Computed values

We ran r2SCAN on Pb₃SnSeTe₃ (No. 123) (+3% biaxial strain parallel to (001), zero out-of-plane strain) and found that its strain energy is 21.23 meV per atom and its average in-plane stress (tensile positive) is 3.151 GPa.